Computed values

formula & symmetry & case & method & remark & energy quantum of the softest of the three localised hydrogen vibrations with the host held fixed [meV] & intermediate ħω of the three localized H modes in a rigid host lattice [meV] & highest H vibrational frequency ħω in the rigid-lattice approximation [meV] \\
\hline
Ta₅N₆ & P6₃/mcm & H trapped at a vacancy of N, H adjacent to 4 Ta & r²SCAN & the real crystal is probably full of vacancies, unlike this ideal one & 67 & 151 & 151 \\